DFT results

r2SCAN+rVV10 predicts that an N atom (in a molecule with no bond to the surface; bonded to 2 N; accepting 2 H bonds from O) of intact adsorbed benzotriazole on OH-terminated α-cristobalite SiO2(101) bearing 4.9 single Si–OH groups per square nanometer (θ = 0.61 nm⁻²) has a length of the shortest nitrogen–nitrogen bond of 1.30 Å, a largest bond length d(N–N) of 1.33 Å, a length of the shortest hydrogen bond accepted from O (H to acceptor) of 1.98 Å and a Δz above the uppermost heavy atom of the adsorbate-free surface of 1.2 Å.
a collision-limit estimate on ωB97M(2)//PBE0-D3(BJ) predicts that the gas-phase reaction ZrCpBr3 → ZrCpBr2 + Br (remark: not checked against measurements) has an upper-bound log10 k(p→∞) at 200 °C, with k in s⁻¹ of -25.3, an upper-bound log10 k(p→∞) at 300 °C, with k in s⁻¹ of -17.7 and an upper-bound log10 k(p→∞) at 400 °C, with k in s⁻¹ of -12.4.
RPBE//rev-vdW-DF2 predicts that Cp/Si-terminated Mo5Si3(110) (slab cell with a surface area of 1.01 nm²) (remark: not checked against measurements) has an average formation energy per adsorbate at a coverage of 1.0 nm⁻², relative to gas-phase CH4 and H2 of 6.73 eV, an average formation energy per adsorbate at a coverage of 2.0 nm⁻², relative to gas-phase CH4 and H2 of 6.80 eV, an average formation energy per adsorbate at a coverage of 3.0 nm⁻², relative to gas-phase CH4 and H2 of 6.99 eV, an average formation energy per adsorbate at a coverage of 4.0 nm⁻², relative to gas-phase CH4 and H2 of 7.16 eV and an average formation energy per adsorbate at a coverage of 5.0 nm⁻², relative to gas-phase CH4 and H2 of 7.49 eV.
rev-vdW-DF2//r2SCAN+rVV10 predicts that tBuOH adsorbed on bare monoclinic HfO2(-111) (0.76 intact molecules per nm²) (remark: at best metastable, as a reacted form is lower in r2SCAN+rVV10) has an electronic adsorption energy ΔE_ads, exothermic negative of -1.48 eV.
HISS + transition-state theory with a kT/h prefactor predicts that missing O atom near the interface of amorphous HfO2 with amorphous InGaZn4O7 (2.7 Å into the amorphous InGaZn4O7 from interface 1, total charge +1, reaction: H in the O vacancy → the vacancy + H on a nearby anion) (remark: one path at one site in one model; not checked against measurements) has a log10 k_−1 (k_−1 in s⁻¹, reverse step, ZPE-corrected) at 125 °C of 0.7 and a log10 k_−1 (k_−1 in s⁻¹, reverse step, ZPE-corrected) at 400 °C of 5.9.
rev-vdW-DF2 predicts that the Langmuir–Hinshelwood step cyclo[C(CHCH)CHCHCHCHCH](a) + O(a) → cyclo[C(CHCH)CCHCHCHCH](a) + OH(a) over Ru(10-15) (remark: this method missed its lab check) has an E_TS − E_IS, with the reactants adsorbed separately as the initial state of 1.66 eV.
LDA on r2SCAN+rVV10 geometries gives a slab model of the orthorhombic Pca21 ZrO2 (111) surface (free-standing, 2 cation layers) (P along [001], double-sided H2O adsorption (4 per face) with 1 H⁺ removed at P+ and re-adsorbed at P−, all per 46 Å² cell) (remark: not checked against measurements) a surface formation energy (mean of both faces, relative to the crystal and free H2O at 0 K) of -0.72 J/m^2, an energy with respect to the bulk monoclinic (P21/c) phase and isolated H2O at 0 K of -471.0 meV per cation, a bulk energy difference ΔE, parent phase minus monoclinic (P21/c) phase of 40.1 meV per cation and a total adsorption energy E_ads of H2O per cell, referenced to the clean film (negative = exothermic) of -12.135 eV.
LAK on r2SCAN geometries gives an O atom (bonded to 2 In and 2 Ga; 3.06 Å from the defect) at an O vacancy (charge +2; the missing O was bonded to 2 In and 2 Ga; nearest metals Ga at 2.0 Å, In at 2.4 Å, In at 3.0 Å, Ga at 3.1 Å and In at 3.3 Å) in non-crystalline In-Ga oxide of metal composition In:Ga = 1:5 (remark: such values missed their lab check; a learned potential made the glass; includes a lasting rearrangement of the glass) a NQCC C_Q for ¹⁷O of 2.20 MHz.
r2SCAN+rVV10 gives the band of the umbrella of CH3 bonded to Si (mixed with the bend of CH bonded to three C; 2 modes per cell) at the reacting site after the step C-H* + SiMe3(NMe2) → C-SiMe3* + HNMe2 on diamond(111), with one H on each top C atom (0.9 nm² cell) (remark: the product may have lower forms) a lowest harmonic normal-mode frequency within the band of 1261 cm^-1, an upper end of the band's harmonic frequency range of 1285 cm^-1, a harmonic vibrational frequency for an electric field normal to the surface of 1285 cm^-1 and a band position (harmonic, electric vector parallel to the surface) of 1261 cm^-1.
harmonic transition-state theory on optB88-vdW//rev-vdW-DF2 gives the dissociation of adsorbed Mo(CH2CHCHCH2) into adsorbed Mo(CH2CHCCH2) and H on Mo(110) (remark: the same calculation in rev-vdW-DF2 missed its lab check on barriers; a bond is so stretched that an adsorbate may be little more than its pieces) a 300 °C reverse rate constant per site at unit coverages, log10(k/s⁻¹) of 4.0.
DFT (r2SCAN) gives a Ga atom (bonded to 4 O; 3.43 Å from the defect) at an O vacancy (charge 0; the missing O was bonded to 3 Ga; nearest metals Ga at 1.5 Å, Ga at 1.6 Å, Ga at 2.2 Å, Ga at 3.4 Å and Ga at 3.7 Å) in amorphous Ga-Zn oxide (Ga:Zn = 5:1) (remark: not checked against measurements; a learned potential made the glass; with the core hole its sign may differ) a Ga 1s binding energy shift in the initial-state approximation, relative to the Ga mean in the pristine film of -0.48 eV and an initial-state gallium 1s core-electron binding energy minus that of the same atom without the defect of -0.04 eV.
PBEsol at r2SCAN's lattice predicts that a F–O defect pair (F_{i}–O_{i}) in 4H-SiC (4H polytype, charge -1, Cs symmetry, local vibrational mode: the only one, an asymmetric C-O-Si stretch) has a harmonic frequency of 1159 cm^-1.
transition-state theory on optB88-vdW//r2SCAN+rVV10 (no better than guessing on published processes) gives the initial uptake of tetrakis(dimethylamido)molybdenum with no inhibitor on clean Mo(110) versus hydroxylated monoclinic ZrO2(-111) with bridging OH at 4.5 per nm² (precursor gas at 10 Pa) (remark: r2SCAN+rVV10 missed its lab check on sticking probabilities; first steps on ideal surfaces, not a film's selectivity; this approach missed its lab check on selectivity; uptake on Mo(110) may be too high) a log10(R_Mo(110)/R_ZrO2) for uptake at 150 °C of 0.7, a log10(R_Mo(110)/R_ZrO2) for uptake at 250 °C of 2.4 and a log10(R_Mo(110)/R_ZrO2) for uptake at 350 °C of 3.5.
DFT (r2SCAN) predicts that an O atom (bonded to 1 Ga and 3 Zn; 2.91 Å from the defect) at an O vacancy (charge 0; the missing O was bonded to 2 Ga and 1 Zn; nearest metals Ga at 1.6 Å, Ga at 1.6 Å, Zn at 2.9 Å, Zn at 3.4 Å and Zn at 3.4 Å) in non-crystalline Ga-Zn oxide of metal composition Ga:Zn = 1:2 (remark: such values missed their lab check; a learned potential made the glass; includes a lasting rearrangement of the glass) has a NQCC C_Q for ¹⁷O of -2.19 MHz and an EFG asymmetry parameter η of 0.53.
r2SCAN+rVV10 gives monoclinic Y:HfO2 (space group P21/c) with 6.25% Y on the cation sublattice, 1.56% compensating vacancies on the O sublattice and sequential dopant filling of adjacent cation layers perpendicular to the polar phase's c axis (relaxed lattice, Hf30Y2O63 simulation cell) (remark: not checked against measurements) a short lattice constant of the pseudocubic cell of 5.122 Å, an intermediate axis length of the pseudocubic unit cell of 5.191 Å and a longest pseudocubic axis of 5.287 Å.
scalar-relativistic r2SCAN predicts that a free pair of neutral tellurium and gold atoms (energies in the center-of-mass system, collision at zero impact parameter, lowest state found) (remark: not checked against measurements) has a minimum internuclear distance at a collision energy of 1 eV of 1.972 Å, a minimum internuclear distance at a collision energy of 3 eV of 1.895 Å, a minimum internuclear distance at a collision energy of 10 eV of 1.737 Å, a minimum internuclear distance at a collision energy of 30 eV of 1.533 Å, a minimum internuclear distance at a collision energy of 100 eV of 1.274 Å and a minimum internuclear distance at a collision energy of 300 eV of 1.028 Å.
DFT (LDA) predicts that anatase TiO2:N,H (1 N replacing O, 1 interstitial H, 8-formula-unit cell) (stress-free Cm phase, most stable arrangement tested, ideal anatase frame with a ≤ b) (remark: not checked against measurements; includes local shifts around the defects) has an average polar displacement of Ti along a of 0.018 Å, a b component of the average Ti polar displacement of 0.000 Å, a mean Ti polar displacement ⟨u_c⟩ of 0.004 Å and a polarization P from ionic displacements and formal charges of 3.2 μC cm⁻².
optB88-vdW//rev-vdW-DF2 gives the reaction chd* → cyclo[CH2CHCHCHCHCH]* + H* on Co(0001) (chd: 1,3-cyclohexadiene) (remark: the same calculation in rev-vdW-DF2 missed its lab check) an activation barrier relative to the adsorbed reactant of 0.20 eV and a saddle-point energy with respect to the gaseous reactant of -1.40 eV.
ωB97M(2)//PBE0-D3(BJ) gives gaseous RhI3 an energy of the triplet relative to the singlet of 37.9 kJ mol⁻¹ and an energy of the quintet relative to the singlet of 59.8 kJ/mol.
CCSD(T)//ωB97X-D3(BJ) gives the gas-phase dissociative electron attachment e⁻ + tBuNHNH2 → (CH3)2CNHNH2 + CH3⁻ (parent molecule: tert-butylhydrazine) (remark: not checked against measurements) a thermochemical onset at 0 K of 3.43 eV.
PBEsol ΔSCF on r2SCAN+rVV10 geometries gives a C atom (bonded to H and 2 C, and to Ir of the surface) of intact adsorbed acetylacetone (enol) on bare Ir(111) slab (θ = 0.98 nm⁻²) (remark: not checked against measurements) a core-level C 1s binding-energy shift (relative to C bonded to H and 2 C in gaseous Hacac, after adding the adsorbate-free surface's work function) of -0.28 eV.
RPBE predicts that the N interstitial (N_{i}) in TiSi2 in Fddd (a < b < c) (remark: not checked against measurements) has a ΔE_f relative to the most stable N site (Ti-rich limit set by E_f = 0 for a native defect) of 0.00 eV, a ΔE_f relative to the most stable N site (Si-rich limit set by E_f = 0 for a native defect) of 0.14 eV and an E_f − E_f,min for N sites at mid-range chemical potentials of 0.00 eV.
r2SCAN+rVV10 gives Pca2₁ ZrO2 with 9.38% Ti on the cation sites (zero external stress, one Zr29Ti3O64 SQS supercell, one domain, index 1 for the long axis and 3 for the polar axis, pointing along P relative to fluorite) (remark: not checked against measurements) an elastic tensor component C11 of 271 GPa, an elastic tensor component C22 of 360 GPa, an elastic tensor component C33 of 354 GPa, an elastic tensor component C23 of 104 GPa, an elastic tensor component C13 of 59 GPa and an elastic tensor component C12 of 91 GPa.
ωB97M-V//ωB97X-D3(BJ) gives the gas-phase dissociative electron attachment e⁻ + Si(CH2tBu)Cl3 → SiCl3⁻ + CH2tBu (remark: not checked against measurements) a thermochemical onset at 0 K of 0.92 eV.